Computed values

r2SCAN meta-GGA gives U2Co3Si (P6_3/mmc, hexagonal) a formation energy of -0.39 eV/atom.
r2SCAN meta-GGA gives Sm2Mo2C3 (P2_1/c, monoclinic) a formation energy of -0.35 eV/atom.
r2SCAN+U predicts that Mg3(AsO4)2 (Cmce) has a formation energy of -2.32 eV/atom. Experimentally, Mg3(AsO4)2 (phase not stated) has a formation enthalpy of -3059.8 kJ/mol (single crystal, 298.15 K).
r2SCANh predicts that Li15AgTa16O48 (P-1, triclinic) has a formation energy of -2.81 eV/atom.
r2SCAN+rVV10 gives AgRuF7 (P2_1/c, monoclinic) a formation energy of -1.77 eV/atom.
r2SCAN+rVV10 gives eta′-Cu6Sn5 a formation energy of -0.01 eV/atom. In the lab, Cu6Sn5 (C2/c) shows a formation enthalpy of -77.4 kJ/mol, or -0.07293 eV/atom (η', 298 K).
DFT-LDA predicts that TiNb7 (I4/mmm, tetragonal) has a formation energy of 0.01 eV/atom.
r2SCAN+rVV10 predicts that AgGa (Pmmn) has a formation energy of 0.01 eV/atom.
HSE06+D3 gives Zn2TeO5 (C2/c, monoclinic) a formation energy of -1.30 eV/atom.
HSE06 hybrid DFT gives La4Ti3O8S4 (C2, monoclinic) a formation energy of -3.05 eV/atom.
r2SCAN meta-GGA gives CaZr2O5 (Cmcm, orthorhombic) a formation energy of -3.63 eV/atom.
r2SCAN+rVV10 predicts that Ag3BiTe4 (R3m) has a formation energy of -0.04 eV/atom.
DFT-LDA predicts that Nb3Te4 (P6_3/m, hexagonal) has a formation energy of -0.50 eV/atom.
r2SCAN meta-GGA gives ordered Zr0.5Ti0.5C (R-3m, rhombohedral) a formation energy of -0.93 eV/atom.
HSE06 hybrid DFT gives Tl8TeS7O24F8 (Cm, monoclinic) a formation energy of -1.44 eV/atom.
r2SCAN+rVV10 gives orthorhombic InS a formation energy of -0.71 eV/atom. In experiments on InS (Pnnm), the formation enthalpy is -138.1 kJ/mol (298.15 K).